crystal  symmetry  method  result
ReP4  Pbca, #61  r2SCAN meta-GGA  volume 16 Å³/atom
Al2Ge2O5(OH)4  P1, #1  r²SCAN+rVV10  computed band gap 4.0 eV